Within r²SCAN, the Σ3 (111)[1-10] symmetric tilt grain boundary in fcc Au (pulled along its normal at 0 K with the lateral lattice held, 12-site bicrystal 2.9 Å across at its narrowest with boundaries 14 Å apart, 450 eV cutoff, strain counted from the clean bicrystal's length) is found to have a distance between the Au-Au neighbours that the load stretches most (at 0% strain) of 2.92 Å and a radius of the largest void, to the nearest nucleus (at 0% strain) of 2.0 Å.